Au2PPbSb in Amm2, No. 38 was studied in DFT (PBEsol), where its mean atomic volume equals 25 A^3/atom. Within MACE-MPA-0 (machine-learned potential), Cs2SnGeCl6 in P4/m is found to have a mean atomic volume of 33 A^3/atom. Within DFT (PBEsol), N3NbTiZr in Imm2, No. 44 is found to have a mean density of states in a window of roughly ±0.2 eV centred on E_F of 0.402 states/eV per atom. Within HSE06 hybrid DFT, a 2D slab of GeSe (+0.75% uniaxial strain along a shortest lattice vector) is found to have an electron affinity of 3.2 eV. Within PET-OMat-S (machine-learned potential), In3NPAs in P3m1 is found to have a Hill shear modulus of 26.90 GPa, a modulus of elasticity (Hill average) of 70.63 GPa, a C11 of 96.85 GPa, a C12 of 42.51 GPa, a C13 of 41.05 GPa and a C33 of 126.0 GPa. Within PET-OMat-S (machine-learned potential), Mo2N5Ti2V in I4mm, No. 107 is found to have a mean atomic volume of 10 A^3/atom. Within DFT (PBEsol), NiPtGeSi in Pmn21 is found to have a formation enthalpy of -0.5 eV atom⁻¹. MgAl2TiO6 in P4/mmm was studied in DFT (PBEsol), where its density equals 3.963 g/cc, its ⟨d_NN⟩ equals 1.937 angstrom, its a-axis lattice constant equals 3.581 angstrom, its unit-cell parameter c equals 7.259 angstrom and its ⟨d⟩ from the Mg site to its 12 NNs equals 2.647 angstrom.